Compound & System & Method & Remark & Shortest bond length Hf-O [Å] & Longest bond length Hf-O [Å] & Bond length Hf-Cl (to the adsorbate) [Å] \\
\hline
amorphous HfO2 with 6.7 OH per nm² & surface Hf atom (bonded to 6 O, and to Cl of the adsorbate; 1.4 Å below the adsorbate-free surface's top heavy atom) beside reacted MoOCl4 (split into Cl3MoO (on O) and Cl (on Hf)), coverage 0.84 per nm² & r²SCAN+rVV10 & one small patch, and a learned potential made the glass; other products may be lower & 2.01 & 2.29 & 2.55 \\